Calculated properties

gas-phase ligand exchange Pt(acac)2 + SiH2Cl2 → PtH(acac) + SiHCl2OC(CH3)(CHC(CH3)(O)), acac: acetylacetonate by r2SCAN-D4//ωB97X-D3(BJ) (remark: not checked against measurements) -> reaction enthalpy at 298 K 107.0 kJ/mol